According to LDA, an ultrathin sheet of rhombohedral CdPSe$_3$ (R$\bar{3}$, no. 148) (layer number N = 1) has an ionization potential of 5.8 eV. At the PBEsol level, a (110)-oriented surface of α-tungsten disilicide (film thickness 9.0 Å) shows a density of states within about 0.2 eV of the Fermi level of 0.466 states/eV per atom. According to PBE, rhombohedral ordered AlAs$_{0.5}$Sb$_{0.5}$ (R3m, no. 160) has an energy of formation of -0.3 eV per atom. At the PET-MAD-S 1.6+D3(BJ) (machine-learned potential) level, monoclinic InGaSSe (Cm, no. 8) shows a volume of 25 Å³ per atom.